ThSi (space group Pnma) | derived from the RPA on the volume (on r2SCAN's orbitals) | mass of Th per volume by the RPA 7.96 g/cm³